DFT results

* In4Al2NP5 in Pm, neutral Al-on-P antisite defect (site 1 of 5), 24-atom simulation cell, with respect to the elemental phases: DFT-PBEsol (remark: doubtful) formation energy 3.28 eV
* Cs2ScAgF6 in Fm-3m, (110) surface, 9.5 Å film: DFT-HSE06 E_vac − E_CBM 2.80 eV